According to LAK on r²SCAN geometries, an In atom (bonded to 4 O; 3.47 Å from the defect) at interstitial H (charge +1; as a hydroxyl; nearest metals In at 2.4 Å, Zn at 2.5 Å, Zn at 2.6 Å, In at 2.6 Å and In at 2.6 Å) in amorphous multicomponent oxide with In, Ga and Zn cations in a mole ratio of 3:1:1 (remark: such values missed their lab check, which had only other elements; a learned potential made the glass) has a ¹¹⁵In NQCC (C_Q) of -128 MHz.
At the r2SCAN meta-GGA level, an In atom (bonded to 5 O; 3.64 Å from the defect) at an O vacancy holding one H (charge -1; as H on metal; the missing O was bonded to 3 In; nearest metals In at 1.8 Å, In at 2.1 Å, In at 2.4 Å, In at 3.4 Å and In at 3.6 Å) in amorphous In-Zn oxide (In:Zn = 5:1) (remark: such values missed their lab check, which had only other elements; a learned potential made the glass; it may ionize in a larger cell; metals trap two of the electrons, and in HSE06 such forms are almost never as stable as charge +1; the sign means little, as η is near 1) shows a ¹¹⁵In NQCC (C_Q) of -152 MHz and an electric-field-gradient (EFG) asymmetry η of 0.99.
According to LAK on r²SCAN geometries, an In atom (bonded to 5 O and 1 H; to 6 O without the defect; 1.86 Å from the defect) at interstitial H (charge -1; as H on metal; nearest metals Zn at 1.7 Å, In at 1.9 Å, In at 2.7 Å, In at 3.1 Å and In at 3.2 Å) in amorphous oxide of In and Zn in the atomic ratio 2:1 (remark: such values missed their lab check, which had only other elements; a learned potential made the glass; usually not the lowest form at this charge) has a ¹¹⁵In NQCC (C_Q) of 178 MHz.
According to LAK on r²SCAN geometries, an In atom (bonded to 5 O and 1 H; to 6 O without the defect; 2.07 Å from the defect) at interstitial H (charge -1; as H on metal; nearest metals Ga at 1.6 Å, In at 2.1 Å, In at 2.6 Å, In at 3.2 Å and In at 3.5 Å) in amorphous oxide of In and Ga in the atomic ratio 2:1 (remark: such values missed their lab check, which had only other elements; a learned potential made the glass; usually not the lowest form at this charge; the sign means little, as η is near 1) has a ¹¹⁵In NQCC (C_Q) of 243 MHz.
According to LAK on r²SCAN geometries, an In atom (bonded to 4 O; to 5 O without the defect; 3.83 Å from the defect) at an O vacancy holding one H (charge +1; as H on metal; the missing O was bonded to 3 Ga; nearest metals Ga at 1.9 Å, Ga at 2.1 Å, Ga at 2.4 Å, Ga at 3.4 Å and Ga at 3.6 Å) in amorphous oxide of In and Ga in the atomic ratio 1:5 (remark: such values missed their lab check, which had only other elements; a learned potential made the glass; includes a lasting rearrangement of the glass; the sign means little, as η is near 1) has a ¹¹⁵In NQCC (C_Q) of -328 MHz.
At the LAK on r²SCAN geometries level, an In atom (with a share of the trapped electrons; neighbours O at 2.16, 2.16, 2.20 and 2.29 Å; nearest metal Ga at 2.91 Å; 1.46 Å from the defect) at an O vacancy (charge 0; the missing O was bonded to 2 In and 1 Ga; nearest metals In at 1.5 Å, In at 1.8 Å, Ga at 2.2 Å, In at 3.6 Å and Ga at 3.7 Å) in amorphous multicomponent oxide with In, Ga and Zn cations in a mole ratio of 3:2:1 (remark: such values missed their lab check, which had only other elements; a learned potential made the glass; the structure isn't a minimum in HSE06) shows a ¹¹⁵In NQCC (C_Q) of 165 MHz and an electric-field-gradient (EFG) asymmetry η of 0.44.
At the LAK on r²SCAN geometries level, an In atom (bonded to 6 O at 2.07 to 2.27 Å) in amorphous multicomponent oxide with In, Ga and Zn cations in a mole ratio of 2:3:1 (defect-free quenched configuration #3) (remark: such values missed their lab check, which had only other elements; a learned potential made the glass) shows a ¹¹⁵In NQCC (C_Q) of -77 MHz.
At the r2SCAN meta-GGA level, an In atom (bonded to 6 O; 3.12 Å from the defect) at interstitial H (charge -1; as H on metal; nearest metals In at 1.8 Å, In at 2.0 Å, Ga at 2.9 Å, In at 3.1 Å and In at 3.3 Å) in amorphous oxide of In and Ga in the atomic ratio 3:1 (remark: such values missed their lab check, which had only other elements; a learned potential made the glass; usually not the lowest form at this charge) shows a ¹¹⁵In NQCC (C_Q) of -159 MHz and an electric-field-gradient (EFG) asymmetry η of 0.66.